Relaxed structures from a DFT study of these cases:
- a C vacancy with 3 N in place of 3 Si beside it near the interface of SiO2 on the polar faces of 4H-SiC
- a C vacancy near the interface of SiO2 on the polar faces of 4H-SiC

They can include metastable forms and reference structures, such as a clean host or a free molecule. Learned potentials proposed many of the starting structures, and made any amorphous part.

A periodic cell (C90H8N3O63Si117, charge -2, net moment 1 μB), relaxed in HSE06:
281
Lattice="11.0972 0 0 -0.4268 11.089 0 -0.8096 0.6209 25.9901" pbc="T T T"
C 4.043 4.646 0.533
C 4.927 1.643 0.677
C 6.135 6.879 0.739
C 3.148 7.642 0.658
C 8.252 9.055 0.731
C 10.836 0.134 0.804
C 7.948 1.068 0.77
C 1.872 2.397 0.798
C 9.999 3.071 0.827
C 7.015 3.907 0.818
C 0.955 5.317 0.759
C 9.169 6.088 0.832
C 0.164 8.308 0.841
C 5.289 9.834 0.816
C 2.302 10.58 0.798
Si 2.737 5.866 1.213
Si 3.615 2.908 1.272
Si 5.718 5.144 1.337
Si 7.015 10.347 1.318
Si 1.444 0.68 1.429
Si 6.581 2.192 1.4
Si 0.592 3.596 1.43
Si 8.721 4.34 1.429
Si 7.835 7.342 1.384
Si 4.857 8.103 1.374
Si 1.877 8.837 1.385
Si 9.962 9.52 1.418
Si 4.019 11.06 1.407
Si 9.617 1.384 1.541
Si -0.243 6.601 1.475
C 3.604 2.912 3.194
C 5.708 5.127 3.229
C 2.736 5.858 3.157
C 7.011 10.333 3.227
C 1.451 0.686 3.3
C 6.572 2.166 3.277
C 0.601 3.623 3.298
C 8.717 4.374 3.294
C -0.241 6.585 3.32
C 7.855 7.338 3.261
C 4.857 8.09 3.251
C 1.885 8.823 3.265
C 9.977 9.541 3.292
C 4.013 11.053 3.279
C 9.582 1.405 3.368
Si 6.145 0.444 3.914
Si 3.167 1.196 3.912
Si 8.277 2.65 3.932
Si 5.287 3.403 3.89
Si 2.325 4.139 3.864
Si 10.427 4.856 3.936
Si 7.419 5.611 3.893
Si 4.433 6.358 3.869
Si 1.479 7.088 3.887
Si 9.562 7.821 3.923
Si 6.571 8.592 3.878
Si 3.586 9.324 3.911
Si 0.598 10.045 3.924
Si 8.701 10.768 3.945
Si 0.19 1.911 3.968
C 6.135 0.428 5.796
C 3.162 1.193 5.81
C 0.174 1.911 5.832
C 8.267 2.646 5.798
C 5.287 3.396 5.779
C 2.326 4.138 5.762
C 10.423 4.856 5.806
C 7.424 5.612 5.774
C 4.441 6.359 5.766
C 1.474 7.087 5.768
C 9.566 7.823 5.791
C 6.569 8.589 5.769
C 3.584 9.32 5.792
C 0.599 10.051 5.807
C 8.692 10.771 5.815
Si 9.545 1.412 6.432
Si 6.551 2.148 6.423
Si 0.628 3.636 6.431
Si 8.702 4.371 6.418
Si 5.718 5.119 6.41
Si 2.744 5.858 6.415
Si -0.236 6.59 6.4
Si 7.845 7.349 6.396
Si 4.866 8.091 6.42
Si 1.884 8.814 6.424
Si 9.985 9.549 6.434
Si 1.459 0.693 6.462
Si 3.594 2.911 6.461
Si 6.982 10.302 6.462
Si 4.004 11.041 6.471
C 1.453 0.706 8.339
C 9.533 1.41 8.29
C 6.534 2.127 8.276
C 0.642 3.63 8.3
C 8.702 4.362 8.286
C 5.728 5.112 8.288
C 2.74 5.861 8.292
C -0.235 6.59 8.259
C 7.845 7.359 8.253
C 4.873 8.091 8.303
C 1.876 8.808 8.295
C 9.982 9.554 8.297
C 6.967 10.317 8.35
C 3.601 2.927 8.354
C 3.972 11.028 8.36
Si 9.137 6.131 8.846
Si 10.03 3.117 8.882
Si 6.967 3.808 8.9
Si 1.037 5.355 8.93
Si 6.155 6.847 8.911
Si 3.17 7.589 8.935
Si 0.163 8.311 8.924
Si 8.261 9.082 8.949
Si -0.705 11.287 8.939
Si 7.814 0.975 8.993
Si 1.935 2.425 9.035
Si 4.024 4.655 8.965
Si 5.252 9.824 9.026
Si 2.262 10.527 8.978
Si 4.842 1.658 9.059
C 10.065 3.116 10.723
N 4.085 4.888 10.696
C 9.141 6.141 10.68
N 2.017 10.447 10.695
C 6.977 3.675 10.776
C 1.067 5.341 10.819
C 6.18 6.807 10.778
C 3.152 7.611 10.817
C 0.147 8.284 10.797
C 8.239 9.118 10.813
C -0.744 11.286 10.798
C 7.777 1.158 10.921
C 5.237 9.767 10.928
C 1.95 2.392 10.97
Si 8.728 4.364 11.095
Si 5.735 5.052 11.331
Si 1.434 0.632 11.389
Si 2.784 5.859 11.406
Si -0.269 6.556 11.4
Si 7.861 7.351 11.391
Si 1.848 8.837 11.385
Si 9.959 9.553 11.395
Si 9.564 1.462 11.48
N 6.918 2.305 11.49
Si 0.616 3.622 11.484
Si 4.881 8.032 11.477
Si 6.882 10.446 11.512
C 3.161 2.215 11.904
C 4.847 10.878 11.876
C 8.746 4.359 12.807
C 6.665 2.23 13.002
C 1.4 0.594 13.21
C 5.776 5.067 13.175
C 1.869 8.791 13.244
C 4.098 10.853 13.214
C 3.475 2.922 13.281
C 2.783 5.85 13.293
C -0.29 6.519 13.293
C 7.883 7.261 13.28
C 9.999 9.532 13.257
C 9.584 1.464 13.443
C 0.541 3.625 13.41
C 4.924 8.019 13.402
C 7.075 10.258 13.354
Si 3.197 1.071 13.562
Si 6.187 0.473 13.67
Si 5.275 3.351 13.681
Si 7.603 5.427 13.747
Si 8.33 2.887 13.822
Si 10.177 4.789 13.849
Si 1.429 7.065 13.832
Si 9.583 7.797 13.825
Si 4.545 6.267 13.864
Si 0.596 10.005 13.861
Si 8.741 10.776 13.923
Si 0.25 1.848 13.968
Si 2.239 4.183 13.971
Si 6.67 8.537 13.958
Si 3.561 9.198 13.966
C 8.664 4.409 15.111
O 6.177 0.729 15.343
O 3.063 0.85 15.306
O 5.443 3.501 15.348
H 1.324 7.133 15.287
O 4.799 6.07 15.486
O 9.553 7.924 15.458
O 0.674 10.157 15.505
O 0.548 1.634 15.619
O 1.996 4.484 15.602
O 7.022 8.563 15.6
O 3.33 8.916 15.6
O 8.78 10.529 15.56
Si 1.685 0.493 16.064
Si 8.529 9.016 16.089
H 8.619 4.445 16.195
Si 5.194 4.748 16.339
Si 6.233 0.844 16.928
H 10.472 1.66 17.048
Si 2.455 5.091 17.024
Si 3.098 8.219 17.045
O 2.53 6.7 17.055
O 7.477 1.818 17.291
O 3.915 4.444 17.295
O 6.318 5.084 17.462
O 4.912 1.534 17.617
O 6.023 10.458 17.621
O 4.549 8.212 17.748
O 8.863 8.983 17.652
O 1.392 11.463 17.694
O 10.058 1.511 17.91
O 2.068 9.013 18.022
Si 8.656 2.15 18.326
O 1.571 4.596 18.295
O 8.806 3.771 18.475
Si 5.633 9.137 18.477
O 9.002 6.497 18.663
Si 1.541 10.305 18.835
Si 8.45 8.015 18.859
O 6.84 8.135 18.889
Si 4.566 2.231 19.037
Si 5.895 5.014 19.057
O 2.999 2.591 19.255
O 5.461 3.504 19.389
Si 8.72 5.083 19.415
H 4.871 5.984 19.436
Si 1.912 3.715 19.615
O 0.133 10.077 19.615
O 8.22 1.473 19.741
O 5.021 9.632 19.883
O 7.214 5.249 19.975
O 0.534 3.045 20.148
O 2.597 10.613 20.058
O 5.001 1.179 20.175
O 9.099 8.609 20.206
O 9.755 4.865 20.637
Si 4.137 10.778 20.562
Si -0.954 9.708 20.753
O 2.45 4.65 20.866
Si 8.702 1.168 21.24
Si -0.513 3.615 21.254
O 9.279 10.979 21.275
O 9.57 2.458 21.719
O 1.072 6.692 21.77
O -0.208 9.012 22.022
O 4.558 10.705 22.133
O 7.376 0.952 22.179
Si 1.668 5.234 22.164
O 0.413 4.221 22.461
Si 0.209 7.645 22.752
Si 5.635 11.543 23.022
O 9.986 6.811 23.236
O 2.535 5.466 23.515
O 5.205 1.559 23.816
O 1.153 7.94 24.041
O 8.831 4.485 24.151
O 4.155 3.71 24.275
O 5.055 6.021 24.344
O 3.923 8.215 24.31
O 6.659 8.266 24.336
O 6.164 10.666 24.263
O 2.626 1.605 24.406
O 9.733 2.052 24.36
O 2.363 10.142 24.377
O 8.703 10.398 24.385
O -0.011 11.285 24.377
Si 9.594 5.903 24.51
Si 3.673 5.177 24.638
Si 4.093 2.206 24.776
Si 2.426 8.587 24.801
Si 5.298 7.537 24.868
Si 7.296 9.702 24.866
Si 9.618 11.653 24.936
Si 1.488 11.351 24.951
Si 8.781 3.145 25.097
O -0.1 5.694 25.333
O 7.423 2.173 25.381
O 8.552 6.787 25.389
H 0.978 3.024 25.695
H 6.232 4.51 25.715
H -0.667 8.884 25.737
H 4.451 10.469 25.713

A periodic cell (C90H8N3O63Si117, charge -2, net moment 1 μB), relaxed in HSE06:
281
Lattice="11.0972 0 0 -0.4268 11.089 0 -0.8096 0.6209 25.9901" pbc="T T T"
C 4.056 4.649 0.508
C 3.164 7.645 0.631
C 7.964 1.063 0.745
C 4.94 1.646 0.652
C 0.967 5.317 0.731
C 6.152 6.88 0.708
C 8.271 9.051 0.709
C 10.849 0.132 0.777
C 1.886 2.397 0.766
C 10.011 3.068 0.8
C 7.032 3.908 0.784
C 9.183 6.087 0.814
C 0.182 8.31 0.816
C 5.308 9.834 0.788
C 2.32 10.581 0.769
Si 3.628 2.911 1.242
Si 2.749 5.871 1.181
Si 5.734 5.147 1.304
Si 4.874 8.106 1.346
Si 7.034 10.344 1.295
Si 1.458 0.679 1.396
Si 6.6 2.192 1.365
Si 0.605 3.594 1.397
Si 8.736 4.338 1.405
Si 7.851 7.341 1.362
Si 1.895 8.839 1.361
Si 9.98 9.52 1.396
Si 4.039 11.059 1.376
Si 9.632 1.383 1.519
Si -0.227 6.604 1.45
C 2.751 5.868 3.12
C 6.6 2.169 3.239
C 3.624 2.916 3.158
C 5.728 5.134 3.194
C 7.876 7.341 3.238
C 4.878 8.095 3.223
C 1.909 8.828 3.241
C 7.035 10.332 3.205
C 4.042 11.054 3.246
C 1.47 0.683 3.265
C 9.605 1.404 3.346
C 0.616 3.624 3.262
C 8.736 4.375 3.268
C -0.22 6.593 3.296
C 10 9.541 3.271
Si 5.318 3.406 3.844
Si 2.338 4.15 3.812
Si 4.45 6.364 3.833
Si 6.176 0.452 3.884
Si 3.188 1.192 3.861
Si 0.216 1.91 3.938
Si 8.301 2.651 3.909
Si 10.447 4.863 3.901
Si 7.44 5.615 3.865
Si 1.499 7.097 3.865
Si 9.581 7.824 3.906
Si 6.592 8.591 3.857
Si 3.61 9.329 3.888
Si 0.621 10.044 3.902
Si 8.725 10.767 3.926
C 3.191 1.188 5.743
C 5.325 3.402 5.723
C 2.337 4.159 5.695
C 7.448 5.615 5.743
C 4.456 6.372 5.727
C 6.591 8.586 5.747
C 6.179 0.445 5.767
C 0.214 1.908 5.803
C 8.305 2.649 5.777
C 10.447 4.871 5.766
C 1.497 7.106 5.751
C 9.586 7.827 5.778
C 3.615 9.332 5.776
C 0.625 10.047 5.789
C 8.721 10.769 5.797
Si 3.609 2.925 6.328
Si 1.502 0.68 6.429
Si 9.586 1.41 6.413
Si 6.595 2.165 6.416
Si 0.646 3.649 6.378
Si 8.736 4.378 6.383
Si 5.732 5.131 6.356
Si 2.762 5.868 6.377
Si -0.212 6.6 6.384
Si 7.865 7.345 6.384
Si 4.889 8.095 6.405
Si 1.918 8.828 6.426
Si 10.01 9.551 6.428
Si 7.008 10.297 6.441
Si 4.05 11.059 6.415
C 3.597 2.933 8.161
C 0.652 3.648 8.24
C 8.749 4.373 8.244
C 5.727 5.133 8.221
C -0.201 6.604 8.246
C 7.863 7.345 8.247
C 1.52 0.672 8.319
C 9.594 1.403 8.259
C 6.595 2.166 8.297
C 2.757 5.867 8.259
C 4.889 8.098 8.296
C 1.93 8.834 8.314
C 10.013 9.553 8.299
C 6.996 10.298 8.319
C 4.066 11.083 8.301
Si 7.009 3.902 8.846
Si 9.172 6.128 8.839
Si 4.861 1.751 8.92
Si 1.937 2.426 8.878
Si 10.056 3.108 8.853
Si 4.029 4.617 8.851
Si 1.059 5.359 8.912
Si 6.16 6.842 8.91
Si 3.195 7.571 8.94
Si 0.209 8.325 8.92
Si 8.283 9.067 8.934
Si -0.637 11.286 8.938
Si 7.892 0.934 9.01
Si 5.281 9.84 8.999
Si 2.421 10.556 8.998
N 4.453 2.104 10.509
N 7.072 4.101 10.545
C 10.091 3.083 10.7
C 9.186 6.108 10.678
C 8.013 0.829 10.808
C 2.085 2.514 10.807
C 3.978 4.454 10.781
C 1.055 5.345 10.807
C 6.131 6.778 10.792
C 3.198 7.5 10.831
C 0.204 8.3 10.792
C 8.253 9.018 10.808
C -0.519 11.289 10.807
C 3.572 2.964 10.871
C 5.149 9.824 10.949
C 2.579 10.469 10.937
Si 8.726 4.334 11.067
Si 1.669 0.7 11.415
Si 9.603 1.398 11.448
Si 5.779 4.972 11.359
Si -0.246 6.561 11.391
Si 7.871 7.262 11.385
Si 1.927 8.758 11.442
Si 10.017 9.559 11.385
Si 6.983 10.342 11.448
Si 0.656 3.623 11.459
Si 2.766 5.769 11.467
Si 4.891 8.026 11.483
N 3.947 10.517 11.649
C 8.707 4.27 12.786
C 5.819 4.994 13.245
C 10.016 9.529 13.246
C 4.025 10.871 13.159
C 1.522 0.655 13.251
C -0.281 6.494 13.28
C 7.903 7.217 13.274
C 1.875 8.738 13.3
C 7.037 10.23 13.327
C 9.625 1.417 13.437
C 0.585 3.597 13.392
C 2.788 5.796 13.362
C 4.925 7.994 13.401
C 6.653 2.119 13.742
C 3.593 2.886 13.819
Si 10.198 4.745 13.798
Si 7.635 5.376 13.773
Si 9.599 7.777 13.82
Si 0.623 10.011 13.85
Si 6.152 0.347 13.88
Si 3.223 1.118 13.917
Si 8.376 2.819 13.883
Si 4.557 6.234 13.891
Si 1.429 7.011 13.892
Si 6.667 8.48 13.938
Si 8.735 10.751 13.914
Si 0.272 1.842 13.966
Si 3.56 9.159 14.008
Si 5.319 3.363 14.068
Si 2.282 4.114 14.092
C 8.768 4.388 15.098
H 1.263 7.098 15.337
O 3.044 0.684 15.529
O 4.766 6.159 15.534
O 9.545 7.907 15.455
O 0.59 10.143 15.503
O 5.462 11.322 15.516
O 0.538 1.629 15.632
O 6.994 8.508 15.579
O 3.329 8.86 15.64
O 8.728 10.475 15.553
O 5.688 3.715 15.68
O 1.84 4.541 15.676
Si 8.487 8.96 16.092
Si 1.576 0.441 16.156
H 8.776 4.45 16.182
Si 5.171 4.953 16.539
Si 6.143 0.648 17.041
H 10.416 1.74 17.03
Si 2.348 5.115 17.085
O 2.404 6.727 17.142
Si 3.07 8.2 17.096
O 7.413 1.638 17.223
O 3.835 4.542 17.362
O 4.856 1.419 17.683
O 6.174 5.4 17.731
O 8.733 8.892 17.67
O 4.514 8.117 17.816
O 1.226 11.455 17.779
O 9.992 1.56 17.88
O 6.006 10.353 17.851
O 2.097 9.073 18.061
Si 8.543 2.091 18.283
O 8.58 3.717 18.448
O 1.494 4.565 18.358
Si 5.549 9.02 18.637
O 8.89 6.412 18.673
Si 8.371 7.932 18.904
Si 1.48 10.301 18.9
Si 4.553 2.178 19.076
O 6.77 8.056 19.076
O 2.998 2.57 19.268
Si 5.827 5.022 19.289
O 5.479 3.448 19.352
Si 8.631 5 19.433
Si 1.89 3.666 19.644
O 0.071 10 19.631
O 8.158 1.402 19.706
H 4.771 5.848 19.87
O 4.841 9.511 19.998
O 2.499 10.654 20.14
O 4.977 1.127 20.224
O 0.549 2.935 20.19
O 7.191 5.177 20.156
O 9.085 8.507 20.225
O 9.764 4.761 20.557
Si 4.049 10.747 20.636
Si 10.088 9.641 20.769
O 2.426 4.599 20.894
Si 8.651 1.112 21.206
Si -0.529 3.537 21.244
O 9.204 10.908 21.255
O 9.531 2.392 21.689
O 1.051 6.662 21.763
O -0.235 8.993 22.044
O 7.331 0.913 22.152
Si 1.629 5.2 22.172
O 4.493 10.692 22.199
O 0.365 4.19 22.455
Si 0.203 7.623 22.75
Si 5.612 11.528 23.032
O 9.975 6.792 23.218
O 2.499 5.444 23.519
O 5.224 1.575 23.818
O 1.16 7.923 24.028
O 8.822 4.476 24.129
O 4.154 3.714 24.248
O 9.752 2.053 24.334
O 5.046 6.024 24.309
O 3.932 8.221 24.282
O 6.669 8.265 24.304
O 2.361 10.135 24.343
O 6.164 10.664 24.269
O 2.637 1.602 24.379
O 8.707 10.401 24.357
O -0.003 11.282 24.351
Si 9.588 5.889 24.493
Si 3.668 5.178 24.616
Si 4.096 2.213 24.759
Si 5.306 7.538 24.837
Si 2.433 8.584 24.776
Si 7.308 9.697 24.847
Si 1.497 11.348 24.922
Si 9.627 11.653 24.909
Si 8.792 3.137 25.073
O -0.101 5.686 25.308
O 7.445 2.155 25.356
O 8.553 6.781 25.37
H 0.992 3.024 25.663
H 6.252 4.515 25.681
H -0.648 8.889 25.712
H 4.474 10.467 25.686
